Computed values

According to PBEsol on r2SCAN+rVV10 geometries, the 6-cation-layer free-standing (0001) slab of hexagonal wurtzite AlN (P63mc) (NH$_{2}$⁻/H⁺ adsorbed on the positive/negative polar surface, 1 of each per 2×2 supercell of area 33 Å²) (remark: not checked against measurements; unsure, as the film's gap is nearly or fully closed in r2SCAN+rVV10; without spin, though a triplet is lower in r2SCAN+rVV10; it may have no barrier to the lower form; sensitive to the arrangement of H; only metastable) has a vacuum level offset ΔE$_{vac}$ (positive polar face minus negative polar face) of -2.85 eV. According to r2SCAN+rVV10, a freestanding ZrO$_{2}$ membrane with (101) faces and 6 cation layers, derived from the polar oIII polymorph (Pca2_1) (polar axis along c, 3 H$_{2}$O adsorbed on each surface and 1 H⁺ transferred from the positive to the negative surface per 37 Å² cell) (remark: not checked against measurements; sensitive to the arrangement of H) has a vacuum level offset ΔE$_{vac}$ (positive polar face minus negative polar face) of -0.33 eV. At the LDA on r2SCAN+rVV10 geometries level, a freestanding Hf$_{0.5}$Zr$_{0.5}$O$_{2}$ membrane with (001) faces and 6 cation layers, derived from the polar oIII polymorph (Pca2_1) ([001] polar axis, layer-by-layer Hf/Zr ordering, H$_{2}$O adsorption on both faces (4 per face per 26 Å²), faces assigned by as-cut polarity) (remark: not checked against measurements; the film left that phase as it relaxed, and what it became depends on the search; some molecules are loosely bound and turn easily; sensitive to the arrangement of H) shows a vacuum level offset ΔE$_{vac}$ (positive polar face minus negative polar face) of -1.55 eV. At the HSE06 on r2SCAN+rVV10 geometries level, a freestanding HfO$_{2}$ membrane with (011) faces and 8 cation layers, derived from the polar oIII polymorph (Pca2_1) (P ∥ c, 3 × (O → NH) per face, 37 Å² cell) (remark: not checked against measurements; it may have no barrier to the lower form; sensitive to the arrangement of H; only metastable) shows a vacuum level offset ΔE$_{vac}$ (positive polar face minus negative polar face) of -0.92 eV.